According to ωB97M-V//r2SCAN+rVV10 with a CCSD(T) cluster correction, the reaction GeH4(g) + H* → GeH3* + H2(g) (exchange with a surface group; the molecule's Ge atom gives one of its own H atoms to the leaving group, and takes the surface's) at a surface Si atom on H-terminated Si(001)-(2×1) under +1.5% biaxial strain (slab model with a 2.44 nm² lateral cell) (remark: not checked against measurements; a lower path may exist) has an activation energy with respect to the adsorbed reactant of 2.31 eV, an E_TS relative to separated reactants of 2.04 eV, a reverse barrier from the adsorbed products of 2.38 eV and a maximum uphill energy along the full pathway through desorption, from any state to any later one of 2.31 eV. According to r2SCAN+rVV10, the reaction O-H* + BMe3 → O-BMe2* + CH4 (first ligand exchange) on hydroxylated α-cristobalite SiO2(101) (single silanols, 4.9 OH/nm²) (simulation box cross-sectional area: 1.63 nm2) (remark: this method missed its lab check on barriers) has a ΔE‡ relative to the adsorbed reactants of 0.94 eV, a TS energy relative to isolated reactants of 0.54 eV, a reverse barrier from the adsorbed products of 2.23 eV and a maximum rise in energy from any state to a later one on the full reaction and desorption profile of 0.94 eV.